Q: What does r2SCAN give for Mg2SeTe (P4/mmm) (shear strain of +3.38% between the [100] and [001] directions)?
A: The energy relative to the unstrained structure is 3.272 meV atom⁻¹ and the shear stress is 1.323 GPa.

Q: What does PET-MAD-S 1.6 (machine-learned potential) give for RbClF (I4/mmm)?
A: The volume per atom is 24.6 Å³/atom.

Q: What does r2SCAN+rVV10 give for Co2Pd3Pt3 (Fmmm)?
A: The electronic DOS in a window of about ±0.4 eV centered on the Fermi energy is 0.968 states/eV per atom, the spin polarization near E_F is -40.17 % and the largest atomic spin magnetic moment is 2.291 Bohr magnetons.

Task: estimate the vdW-DF3-opt2 result for Hf2TaN3 (C2/m).
Answer: electronic DOS in a window of about ±0.4 eV centered on the Fermi energy 0.332 states/eV per atom